Calculated properties

Fe5Si in P-3m1, No. 164, (11-20) face, film thickness 3.9 Å by GGA-PBEsol -> work function 4.96 eV
Cs2BiF6 in Fm-3m, No. 225, (111) face, film thickness 16.1 Å by GGA-PBEsol -> work function 5.64 eV
MgScZrIr in F-43m, No. 216, (110) face, film thickness 18.8 Å by r²SCAN (remark: doubtful: the cells may differ in a second way, such as a distortion that only some of them made, so their differences needn't come from the stated change) -> work function 3.08 eV
half-Heusler HfRuSb, (110) face, film thickness 4.4 Å by GGA-PBEsol -> work function 4.10 eV
Mg2YNi, (001) film, about 12 Å thick (on the ordered crystal's own axes), with Zn for the outermost Mg by r²SCAN -> work function 4.07 eV
RuNiSi, (001) film, thickness ≈ 10 Å, indices referred to the ordered cell, Pd substituted for the outermost Ni by HSE -> work function 4.60 eV
Co2AuCu3Sn6 in P312, No. 149, (11-20) face, film thickness 10.6 Å by LDA -> work function 4.56 eV
Nb3WMo6 in P21/m, No. 11, (100) face, film thickness 15.0 Å by optB88-vdW -> work function 3.91 eV
In5Sn2Bi4 in P2/m, (001) surface, 11.0 Å film by HSE -> work function 4.14 eV
BaSnBi2, (001) film, thickness ≈ 9 Å, indices referred to the ordered cell, Sb substituted for the outermost Bi by HSE -> work function 3.57 eV
D023 MgAg3 in I4/mmm, No. 139, (100) face, film thickness 6.1 Å by HSE -> work function 4.06 eV
LaNiAu2 in Cmcm, No. 63, (001) face, film thickness 15.0 Å by vdW-DF3-opt2 -> work function 4.63 eV